First-principles data

Compound, Symmetry, System, Method, Remark, Result
SbTaTi2, "P42/mmc, no. 131", "neutral Sb-on-Ta antisite (SbTa), 32-atom cell, from the pure elements", MACE-MPA-0 (machine-learned potential), -, formation enthalpy 0.92 eV
strontium iodide (SrI2), "Pbca, no. 61", "(010) facet, 15.2 Å film", HISS, -, ionization potential (IP) 7.50 eV
AlCsSe2(001) surface, "C2/c, no. 15", 11.1 Å film, DFT-HSE06, -, mean nearest-neighbour distance 2.676 Å; extent of the slab's atomic coordinates along the surface normal 10.12 Å; shortest interatomic distance 2.213 Å
Bi2S3Sb4Te6, "Cm, no. 8", "free-standing 2D crystal, 1 layer", HLE16, -, "calculated direct gap E_g,dir 1.153 eV"
AlGaIn4N6, "P3, no. 143", "neutral interstitial N (N_i), 36-atom cell", DFT-PBEsol, -, total spin magnetic moment of the cell 1.074 μ_B; maximum atom-resolved spin moment 0.247 μ_B
Cs4CuBr3, Cmmm, -, PET-MAD-S 1.6 (machine-learned potential), -, atomic volume 48.9 A^3/atom
Al5CoCu3Ni, "P4mm, no. 99", "neutral Al-on-Co antisite (AlCo), 40-atom cell, from the pure elements", DFT-PBEsol, -, formation enthalpy 2.13 eV
Sr2LuNbO6, P21/c, -, DFT-HSE06, -, calculated band gap E_g 4.94 eV
MgHfZn11, P-1, "Ga substituting for Zn (next to 10 Zn), 1 in 22", r2SCAN+SOC, doubtful: it includes the strain energy of another functional's geometry, substitution energy E_sub 0.34 eV
Co4FeNi4(001) surface, "I4/mmm, no. 139", 5.2 Å film, r2SCAN+rVV10, -, DOS within ~0.2 eV of E_F 0.989 states/eV per atom; spin polarisation near the Fermi level -74.48 %; maximum atom-resolved spin moment 3.295 μ_B
ordered In0.875Al0.125N, "P3m1, no. 156", "neutral In vacancy (VIn) (site 3 of 7), 48-atom cell", B3PW91, doubtful, calculated widest gap in the density of states around E_F 0.804 eV; calculated gap between the highest occupied and lowest unoccupied levels 0.804 eV
As2GaPd7, "I4/mmm, no. 139", "Si-on-Ga substitution (SiGa), 1 in 5", DFT-r2SCAN, -, substitution energy E_sub 0.45 eV